Computed values

Within vdW-DF2, ordered Ga₂Si₀.₅Ge₀.₅S in I4̄, no. 82 is found to have a mixing enthalpy with respect to I4̄2d Ga₂GeS and I4̄2d Ga₂SiS of 2.182 meV per atom.